DFT results

1. SnIn2Se [No. 122]: G0W0@HSE06 with spin-orbit coupling E_inv (G0W0, negative for inverted bands) 0.06 eV, classification margin from one-shot GW 0.06 eV
2. TaRhGe [Pnma]: G0W0@HSE06 with spin-orbit coupling E_inv (G0W0, negative for inverted bands) -0.35 eV, classification margin from one-shot GW 0.18 eV